Calculated properties

| Formula | Symmetry | System | Method | Remark | Result |
|---|---|---|---|---|---|
| low cristobalite (O2Si) | - | beryllium-on-silicon substitution, sublattice concentration 1/8 | GGA-PBEsol | - | total magnetic moment per cell 2 μB; highest spin moment of any atom 0.393 μB |
| Bi5La6Sb(010) surface | #12 | 20.8 Å thin film | GGA-PBEsol | - | electronic density of states near the Fermi level (within about 0.2 eV) 0.269 states/eV per atom |
| Al3FeZr2 | #166 | neutral aluminum-on-zirconium antisite, 24-atom supercell, referenced to the pure elements | GGA-PBEsol | - | E_form 0.82 eV |
| Fe6Mn3Ni2Pd | #99 | germanium-on-nickel substitution (next to 8 Fe and 4 Mn), sublattice concentration 1/8 | GGA-PBEsol | doubtful: the cells may be in different spin or electronic states, so their differences needn't come from the stated change | substitution energy -0.70 eV |
| GaScZn2 | #123 | - | LDA | - | electronic density of states near the Fermi level (within about 0.4 eV) 0.557 states/eV per atom |
| NbRh12Ta3 | #229 | - | GGA-PBEsol | - | electronic density of states near the Fermi level (within about 0.4 eV) 0.605 states/eV per atom; mixing energy relative to TaRh3 and NbRh3 in the Pm-3m structure 0.542 meV per atom |
| Cs4NiO4 | C2/m | - | HSE | - | magnetic moment 0.22 μB per atom |
| AgMgPdY(110) surface | #216 | 12.0 Å thin film | GGA-PBEsol | - | vacuum work function 3.42 eV |
| AlCo3Zr2(10-10) surface | #194 | 8.7 Å thin film | HSE03 | - | vacuum work function 3.74 eV |
| Ag2In | - | (101) surface slab, parent-cubic {610} orientation, with a thickness of about 8 Å | BEEF-vdW | - | electronic density of states near the Fermi level (within about 0.2 eV) 0.384 states/eV per atom |
| CN2NbTi2 | #107 | neutral titanium vacancy defect (next to 1 C and 5 N), 54-atom supercell, referenced to the pure elements | r²SCAN+rVV10 | - | E_form 3.98 eV |
| Fe2Ge3Mn3 | #193 | - | r²SCAN | - | electronic density of states near the Fermi level (within about 0.4 eV) 0.456 states/eV per atom; near-E_F spin polarization -33.59 %; highest spin moment of any atom 3.560 μB |